RhAl3 (Pm-3m) / DFT-PBE / frequency of the lowest Γ-point optical mode (negative values denote imaginary frequencies) 129.9 1/cm
rocksalt BaSe / PBE0 / computed electronic band gap 3.5 eV [observed: band gap 3.42 eV (NaCl type, single crystal, 2 K, indirect, X conduction band to Γ valence band)]
α-Zr (P63/mmc) / DFT-PBEsol / ρ 6.738 g cm⁻³ / mean nearest-neighbor separation 3.152 Å / a 3.185 Å / unit cell dimension c 5.119 Å / average distance from the Zr site to its 12 nearest neighbors 3.168 Å [observed: density 6.5 g/cm³ (α, hcp, 298 K), a = 3.22, c = 5.2 Å (hcp)]
Rb3As (P63/mmc) / DFT-PBEsol (remark: without LO-TO splitting) / ω_max(Γ) 100 1/cm